Task: estimate the DFT (LDA) result for Br substituting for O (site 1 of 3) in Ag2BiO3 [Pnn2] (1 in 12) (remark: doubtful: it includes the strain energy of another functional's geometry).
Answer: substitution energy E_sub 0.5 eV

Task: estimate the rVV10 result for an Ir-on-Os substitution (IrOs) in OsHCl₆ [C2/m, #12] (1 out of 4).
Answer: substitution energy E_sub 0.4 eV

Task: estimate the DFT-r2SCAN result for a Ga-on-Sn substitution (GaSn) in SnPt₂U [P6₃/mmc, #194] (1 out of 8).
Answer: density of electronic states g(E) within roughly 0.4 eV on either side of the Fermi level 0.903 states/eV per atom, near-EF spin polarization 34.38 %, total spin moment per cell 19.2 μB and highest spin moment of any atom 2.041 μB

Task: estimate the DFT-HSE06 result for Mo substituting for Mn in MnAl [Pm-3m] (1 in 16).
Answer: density of electronic states g(E) within roughly 0.4 eV on either side of the Fermi level 0.381 states/eV per atom, near-EF spin polarization -43.80 %, total spin moment per cell 56.05 μB and highest spin moment of any atom 3.919 μB

Task: estimate the DFT-HSE06 result for Pd₄Sr₂As₃ [I4̄m2, #119].
Answer: calculated band gap 0.0 eV

Q: What does rev-vdW-DF2 give for the (110) face of ordered TiGe₀.₅Si₁.₅ [Pmm2, #25] (d_slab = 9.0 Å)?
A: The WF is 4.2 eV.

Task: estimate the DFT-PBEsol result for the (101̄0) face of ZnRh₄Hf₂Sc [R3̄m, #166] (d_slab = 6.4 Å).
Answer: WF 3.8 eV

Q: What does HISS give for the (100) surface of InAl4N5 [I-4] (14.2 Å film) (remark: doubtful: it includes the strain energy of another functional's geometry)?
A: The surface energy σ is 3.8 J m-2.

Q: What does r²SCAN+D3(BJ) give for Pd substituting for Cu in chalcopyrite CuBSe2 [I-42d] (6.25% Pd)?
A: The total spin moment per cell is 1 μB and the highest spin moment of any atom is 0.411 μB.

Q: What does DFT-HSE06 give for alpha-magnesium sesquicarbide?
A: The calculated widest DOS gap near the Fermi level EF is 2.447 eV and the calculated energy separation between the highest filled and lowest empty states is 2.447 eV.

Q: What does DFT-r2SCAN give for a neutral Cu interstitial (Cuᵢ) in GaTiF₆ [R3̄, #148] (32-atom host supercell)?
A: The maximum atomic displacement in the host lattice is 1.044 Å.

Q: What does HISS give for Al₂Sc₄As₅Se [P1, #1]?
A: The calculated band gap is 0.0 eV.

Q: What does RPA@PBEsol give for Co₂AlNb [I4̄m2, #119] (remark: doubtful: it includes the strain energy of another functional's geometry)?
A: The formation energy referenced to the I4/mmm phases of NbAl₃ and NbCo₃ is 21.44 meV atom⁻¹.

Task: estimate the PBEsol+SOC result for a neutral Ti vacancy (VTi) in zinc orthotitanate [Fd3̄m, #227] (28-atom host supercell).
Answer: total spin moment per cell 3.998 μB, highest spin moment of any atom 0.588 μB and maximum on-site orbital magnetic moment (absolute value) 0.014 μB

Task: estimate the PET-OMat-S (machine-learned potential) result for the (100) face of SnGa₂ZnSr [Imm2, #44] (d_slab = 4.5 Å).
Answer: surface energy σ 0.5 J m-2

Task: estimate the DFT-HSE06 result for the (001) face of vanadium monoxide [P4/nmm, #129] (d_slab = 13.4 Å).
Answer: net magnetization 0.8 μ_B/atom